DFT results

With r2SCAN, we obtain for Fe5CoB2 in Pmmn a B_0 of 211 GPa.
With r2SCAN+rVV10, we obtain for Cu3Sn2Si3P6 in I-43m a B_0 of 86 GPa.
With r2SCAN, we obtain for Al2 B2 Fe3 in P2/m a B_0 of 183 GPa.
With r2SCAN+rVV10, we obtain for Se1 Te2 in C2/m a B_0 of 43 GPa.
Calculations on FeAsO4 in P2/c with r2SCAN+U yield a B_0 of 221 GPa.
With r2SCAN, we obtain for Ca3 Ge1 Mg6 Si3 Sn1 in P4mm a B_0 of 52 GPa.
Calculations on Mg1 Na1 Sr1 in P3m1 with r2SCAN yield a B_0 of 16 GPa.
With r2SCAN+rVV10, we obtain for Pt2 Sb2 Sn1 Te1 in P2_1 a B_0 of 118 GPa.